Computed values

We ran r2SCAN+rVV10 on a surface W atom (bonded to 10 W, and to N of the adsorbate; 0.1 Å above the adsorbate-free surface's top heavy atom; one of 2 alike) beside the adsorbed product of the step SiH3(NiPr2) → SiH3* + NiPr2* on adsorbate-free W(110) (adsorption density 0.88 nm⁻²) (remark: the product may have lower forms) and found that its minimum bond distance r_min(W–W) is 2.68 Å, its longest W–W bond is 3.20 Å and its d(W–N_ads) is 2.24 Å.